Calculated properties

Within r2SCAN, CaF2-type CoSi2 (remark: not checked against measurements) is found to have a product ρλ of resistivity and mean free path (constant mean free path) of 9.33 ×10⁻¹⁶ Ω m².